Computed values

With optB88-vdW, we obtain for a (11-20)-oriented Co1 Ir3 surface (space group No. 187) (6.7 Å film) a vacuum work function of 4.55 eV.
With r2SCAN meta-GGA, we obtain for a (101)-oriented Hf4 Ni1 Si1 surface (space group No. 124) (6.0 Å film) a vacuum work function of 3.65 eV.
Calculations on a (110)-oriented Au5 Pd4 surface (space group No. 139) (12.0 Å film) with r2SCAN meta-GGA yield a vacuum work function of 5.27 eV.
With r2SCAN+SOC, we obtain for a (10-10)-oriented Ag7 Pd2 surface (space group No. 162) (17.0 Å film) a vacuum work function of 4.21 eV.
Calculations on the (010) surface of Y3RhNi (space group P21/m) (3.9 Å film) with DFT-LDA yield a vacuum work function of 2.29 eV.
Calculations on a (010)-oriented Cu2 Ni1 Rh1 surface (space group No. 12) (6.4 Å film) with HSE06 hybrid DFT (remark: doubtful) yield a vacuum work function of 4.40 eV.
With vdW-DF, we obtain for a (001)-oriented perovskite NaOsO<sub>3</sub> surface (10.6 Å film) a vacuum work function of 4.56 eV.
With r2SCAN meta-GGA, we obtain for a (100)-oriented Al1 Cu1 Ga2 Sr1 surface (space group No. 119) (8.4 Å film) a vacuum work function of 3.75 eV.